Computed values

Q: What does HSE06 give for BaSr2Fe2SnO9 (P-3m1)?
A: The mean atomic volume is 12 Å³ per atom.

Q: What does r2SCAN+SOC give for PtRh₂ (0001) (P3̄m1) (6.6 Å thick film)?
A: The mean density of states in a window of roughly ±0.2 eV centred on E_F is 1.799 states/eV per atom.

Task: estimate the r2SCAN result for Pb_Al (site 5 of 5) in Al₅Ag₃ (P4mm) (1-in-20 replacement).
Answer: substitutional energy 1.5 eV

Q: What does LDA give for Pt₅W (101̄0) (R32) (6.9 Å thick film) (remark: doubtful: it includes the strain energy of another functional's geometry)?
A: The surface energy is 2.9 J/m^2.